compound; system; method; remark; log10 of the uptake rate on Mo(110) over that on SiO2 (150 °C); log10 of the uptake rate on Mo(110) over that on SiO2 (250 °C)
pair of bare Mo(110) and, as its reference, amorphous SiO2 with 4.1 OH/nm²; "initial uptake of diethylzinc after the inhibitor (dimethylamino)trimethylsilane (100 Pa; a full layer wherever it stays), partial pressure of the precursor: 10 Pa"; transition-state theory on rev-vdW-DF2//r2SCAN+rVV10 (no better than guessing on published processes); "this method missed its lab check on sticking probabilities; first steps on ideal surfaces, not a film's selectivity; one patch of a glass that a learned potential made; the slab has a lower form; this approach missed its lab check on selectivity; uptake on Mo(110) may be too high; uptake on SiO2 may be too high"; 14.4; 12.6